| Compound | Space group | Case | Method | Remark | Result |
|---|---|---|---|---|---|
| MnCo4Pt | P2/m | - | PBEsol | - | a 4.379 angstrom; unit cell dimension b 2.577 angstrom; c 6.196 angstrom; density ρ 11.54 g/cm3; mean NN distance 2.446 angstrom; β (conventional cell) 90.87 degrees |
| Pb2Zr3O8 | #12 | (010) plane strained biaxially by +0.5% | MN12-SX | doubtful: the k-points may have missed a band edge, or a crossing of bands | calculated band gap 4.5 eV |
| Rh3Ni5 | #119 | - | PET-OMat-S (machine-learned potential) | - | bulk modulus B 194 GPa |
| NiSc2S4 | Fd-3m | - | PBEsol | not the ground state | density of states within about 0.4 eV of the Fermi energy 0.621 states/eV per atom; electron spin polarization in an energy window around EF -55.89 %; maximum local spin moment 1.000 μB |
| Sr2FePtO6 | R-3 | - | r2SCAN | - | ΔHf -2.0 eV atom⁻¹ |
| Na2CuF4 | #14 | - | r2SCAN | - | maximum local spin moment 0.758 μB |
| NaLi2IrH6 | #164 | - | r2SCAN | - | volume per atom 12 Å³/atom |
| SnSbSe2 | #11 | (001) plane strained biaxially by -0.5% | SevenNet-l3i5 (machine-learned potential) | - | strain energy 0.106 meV atom⁻¹; average in-plane stress (tensile positive) -0.124 GPa |